First-principles data

formula  case  method  remark  result
polar orthorhombic (Pca21) HfO$_2$ with La on 12.5% of the cation sites and compensating vacancies on 3.12% of the O sites  (001) layer biaxially strained by 0%, one Hf$_{28}$La$_4$O$_{62}$ quasirandom cell, no configurational averaging  HSE06 on r2SCAN+rVV10 geometries  not checked against measurements  calculated band gap (counting any defect levels) 5.45 eV
wurtzite Al0.75Sc0.25N with Zn on 4.17% of the cation sites and Hf on 4.17% of the cation sites  stress-free, one quasi-random Al32Sc12Hf2Zn2N48 cell  HSE06 on r2SCAN+rVV10 geometries  this method missed its lab check  calculated band gap (counting any defect levels) 4.11 eV
perovskite BaTiO3 with 1 C for Ti in 8 formula units  stress-free, space group R3m  HSE06 on r2SCAN+rVV10 geometries  not checked against measurements; functionals give different forms of the perovskite cell  calculated band gap 3.95 eV
monoclinic (P21/c) HfO2 with Sr on 6.25% of the cation sites and compensating vacancies on 3.12% of the O sites, with the dopants filling adjacent cation planes in turn, normal to the polar phase's c axis  stress-free, Hf30Sr2O62 cell  r2SCAN+rVV10  not checked against measurements  calculated band gap (counting any defect levels) 4.42 eV
AlN in the zinc blende structure with silicon occupying 2.08% of the cation sites and carbon 2.08% of the anion sites  cell and ions relaxed to zero stress, single Al$_{47}$SiCN$_{47}$ SQS cell  DFT-PBEsol  the same calculation in HSE06 missed its lab check  calculated band gap (counting any defect levels) 2.54 eV
ferroelectric orthorhombic ZrO$_2$ (space group Pca21) with 3.12% of the anion sites occupied by N and 3.12% by Cl  homogeneous switching via polar/spacer layer exchange, stress-free Zr$_{32}$O$_{60}$N$_2$Cl$_2$ cell  HSE06 on r2SCAN+rVV10 geometries  -  calculated band gap (at the transition state) 5.07 eV
single layer of NbOI$_2$-structured TaOBrI with Br and I alternating on the bridging sites and the metal atoms paired across Br  relaxed from a polar initial structure  PBEsol with spin-orbit coupling  not checked against measurements; it has no polar well  calculated band gap 0.78 eV
polar orthorhombic (Pca21) HfO$_2$ with Er on 6.25% of the cation sites and compensating vacancies on 1.56% of the O sites  in-plane lattice fixed to the polar phase's (001) plane at -2% biaxial strain, most stable orientation of this phase, one Hf$_{30}$Er$_2$O$_{63}$ special quasirandom structure  HSE06 on r2SCAN+rVV10 geometries  not checked against measurements; 4f levels left out  calculated band gap (counting any defect levels) 4.97 eV